Formula	Symmetry	Case	Method	Result
Ba6Zn2GaIn3	Immm, #71	-	DFT-r2SCAN	density of states within about 0.4 eV of the Fermi level 0.721 states/eV per atom
Ba3Sr2CaPd3Ag3	C2	-1% biaxial strain in the (100) plane	DFT-PBEsol	density of states within about 0.4 eV of the Fermi level 0.511 states/eV per atom; energy relative to the unstrained cell 1.226 meV/atom; mean in-plane stress, positive in tension -0.699 GPa
triclinic cupric tungstate	P-1, #2	-	rSCAN	density of states within about 0.4 eV of the Fermi level 0.353 states/eV per atom
FeCoPd4Ni10	C2/m, #12	+1% strain applied along the [010] axis	optB86b-vdW	density of states within about 0.4 eV of the Fermi level 1.306 states/eV per atom; spin polarisation near the Fermi level -50.64 %; largest spin moment on one atom 2.686 μB